rev-vdW-DF2 run on Sn₂S₃Se (No. 156) finished: energy of formation = -0.20 eV per atom
r²SCAN run on Sc₂O (No. 164) finished: density of states within about 0.2 eV of the Fermi level = 0.877 states/eV per atom, mean Fermi velocity = 2.687 10⁵ m/s
PET-OMAD-S+D3(BJ) (machine-learned potential) run on Cd₄SSeTe₂ (No. 111), sheared by +2.25% between the [001] and [100] axes finished: energy relative to the unstrained cell = 0.856 meV/atom, shear stress = 0.406 GPa
rVV10 run on H₅NBr₂ (No. 44) finished: mean electron mass = 0.36 electron masses
OFR2 run on ScIr2Ga2 (I4/mmm), on the lattice of LaIr2Ga2 finished: density of states within about 0.2 eV of the Fermi level = 0.503 states/eV per atom
r²SCAN run on CsNaMoCl₆ (No. 149), (0001) biaxial strain, ε = -1.2% finished: strain normal to the (0001) plane = 1.259 %
r²SCAN run on InGa₃AlP₅ (No. 44) finished: mean electron mass = 0.32 electron masses
HSE06 run on Y₂LuAlO (No. 123) finished: bulk modulus = 87 GPa
optPBE-vdW run on BiSbAs₂ (No. 160), under uniaxial strain of +1% in the [1-100] direction finished: density of states within about 0.2 eV of the Fermi level = 0.163 states/eV per atom, mean Fermi velocity = 4.639 10⁵ m/s, energy relative to the unstrained cell = 0.532 meV/atom, uniaxial stress, positive in tension = 0.579 GPa
N12 run on CdHgSeTe (Pm) finished: lowest optical phonon at the zone centre (negative if imaginary) = 22.97 cm⁻¹
GGA-PBEsol run on CrC (No. 225) (remark: without LO-TO splitting) finished: top optical phonon = 487 cm⁻¹
r²SCAN run on LuSc₄ (No. 139) finished: density of states within about 0.4 eV of the Fermi level = 1.743 states/eV per atom, shear modulus (Hill average) = 18.28 GPa, Young's modulus (Hill average) = 48.80 GPa, highest zone-centre vibration of the computed cell = 201.8 cm⁻¹, Poisson's ratio (Hill average) = 0.335, longitudinal speed of sound in a polycrystal = 4.017 km/s
r²SCAN run on NaLiBF5 (C2/c) finished: mean electron mass = 0.66 electron masses
rev-vdW-DF2 run on GaAl₃AsSb₃ (No. 38) finished: lowest optical phonon at the zone centre (negative if imaginary) = 37.50 cm⁻¹
PBE0@PBE run on LuTlS₂ (No. 166) finished: calculated smallest direct gap = 3.850 eV
optB86b-vdW run on La₂Mn₂O₃Te₂ (No. 71) finished: net moment = 0.00 μB per atom
PBEsol+DMFT run on karelianite (V₂O₃), (10-10) biaxial strain, ε = -2% finished: calculated band gap = 0.00 eV [lab value: unstrained V2O3 (phase not stated): band gap = 0.66 eV (70 K)]
GFN1-xTB (tight binding) run on Si₃C (No. 164), under uniaxial strain of +3% in the [11-20] direction finished: volume = 16.5 Å³ per atom
r2SCAN+D3(BJ) run on Hf₂SSe₂Te (No. 156) finished: energy of formation = -1.48 eV per atom
GGA-PBEsol run on SrHfSi₂O₇ (No. 63) finished: calculated band gap = 4.56 eV
GGA-PBEsol run on Mo₄RuAlN₂ (No. 187) finished: lowest optical phonon at the zone centre (negative if imaginary) = 59.86 cm⁻¹
TM run on PtNO₂F₆ (No. 65) finished: density of states within about 0.2 eV of the Fermi level = 0.622 states/eV per atom, spin polarisation near the Fermi level = -85.38 %, largest spin moment on one atom = 0.474 μB
GGA-PBEsol run on tetragonal Cu₂CdGeSe₄, (001) biaxial strain, ε = -3.6% finished: energy relative to the unstrained cell = 13.68 meV/atom, mean in-plane stress, positive in tension = -2.770 GPa
AM05 run on ZrPdCuSn (No. 216) finished: energy of formation = -0.53 eV per atom
r²SCAN run on NaAlSe2S (Cm) finished: energy of formation = -0.78 eV per atom
SCAN run on Pt₂S₃Te (No. 156) (remark: doubtful: it includes the strain energy of another functional's geometry) finished: energy of formation = -0.46 eV per atom
CAM-B3LYP run on MgCdZn₂SeS₃ (No. 8) finished: bulk modulus = 66 GPa
MS0 run on Hg2PCl2 (C2/m) finished: volume = 24.3 Å³ per atom
SCAN+rVV10 run on AuIn₃ (No. 25) finished: density of states within about 0.2 eV of the Fermi level = 0.405 states/eV per atom, mean Fermi velocity = 13.00 10⁵ m/s
PBEsol+D3(BJ) run on Ba₂CaSiO (No. 12) (remark: doubtful: it includes the strain energy of another functional's geometry) finished: energy of formation = -1.48 eV per atom
LC-ωPBE run on Ga₅P₄Sb (No. 119) finished: calculated band gap = 5.79 eV
LDA run on GaBr2 (C2/m) finished: calculated smallest direct gap = 2.393 eV